Simulation summary

Q: What does MVS give for Ca3STe2 (space group P-3m1, trigonal)?
A: The electron effective mass is 0.38 m_e.

Task: estimate the GGA-PBEsol result for AuZn2 (space group Immm) (on the lattice of AuAg2) (remark: doubtful).
Answer: mean Fermi velocity 12.10 10⁵ m/s

Q: What does r²SCAN give for Al2Sn2O7 (space group C2/c, monoclinic) (constrained to the Al2Ge2O7 lattice)?
A: The mean distance to the nearest neighbour is 1.815 Å and the mean distance from the Sn site to its 4 nearest neighbours is 1.944 Å.

Task: estimate the HSE06+D3(BJ) result for PbH3BrClF (space group Pnma, orthorhombic) (at 2 GPa).
Answer: calculated band gap 3.85 eV

Task: estimate the SCAN+rVV10 result for Cu2In3Sn (space group Cmmm, orthorhombic) (remark: doubtful: it includes the strain energy of another functional's geometry).
Answer: formation energy 0.20 eV/atom

Q: What does DFT-LDA give for MgLaNi4 (space group F-43m, cubic) ((001) in-plane biaxial strain of +3%)?
A: The density of states within about 0.2 eV of the Fermi level is 0.998 states/eV per atom.

Task: estimate the MACE-MPA-0 (machine-learned potential) result for MnFe2Ni (space group P4/mmm, tetragonal) ((001) in-plane biaxial strain of +0.8%).
Answer: volume 11.3 Å³/atom

Task: estimate the GGA-PBEsol result for GaAl4PAs4 (space group Imm2, orthorhombic) (remark: without LO-TO splitting).
Answer: highest zone-center phonon 426 cm-1

Q: What does LDA+SOC give for tetragonal SRO (space group I4/mcm, tetragonal) (at 4.5 GPa)?
A: The magnetic moment is 0.23 μB/atom.
Experimentally, SrRuO3 (Pnma) at ambient pressure has a saturation moment per atom of 0.32 μB.

Task: estimate the DFT-LDA result for Au2InBi3 (space group P4/mmm, tetragonal) (remark: doubtful).
Answer: density of states within about 0.2 eV of the Fermi level 0.479 states/eV per atom

Task: estimate the MACE-MPA-0 (machine-learned potential) result for ReAu3Cu (space group C2/c, monoclinic) ((100) in-plane biaxial strain of -3%) (remark: doubtful: the cells may differ in a second way, such as a distortion that only some of them made, so their differences needn't come from the stated change).
Answer: energy relative to the unstrained cell 5.355 meV/atom and mean in-plane stress, positive in tension -2.602 GPa

Q: What does MACE-MPA-0 (machine-learned potential) give for Ru3GaGe2 (space group P6/mmm)?
A: The elastic constant C44 is 56.19 GPa, the Poisson's ratio (Hill average) is 0.355, the longitudinal speed of sound in a polycrystal is 5.058 km/s, the transverse speed of sound in a polycrystal is 2.396 km/s and the elastic Debye temperature is 313.0 K.

Q: What does HSE06+D3(BJ) give for C4Se6 (space group P21/c, monoclinic) (remark: doubtful)?
A: The electron effective mass is 1.40 m_e.

Q: What does Stillinger-Weber (force field) give for Hg5Zn2Se3Te4 (space group R3m)?
A: The lowest optical phonon at the zone centre (negative if imaginary) is 18.46 cm⁻¹.

Task: estimate the GW (G0W0@r2SCAN) result for C10H12N2 (space group P21/c, monoclinic) (at 0.5 GPa).
Answer: calculated band gap 6.40 eV

Q: What does vdW-DF3-opt2 give for SrTl2As2 (space group R-3m, rhombohedral)?
A: The volume is 30.4 Å³/atom.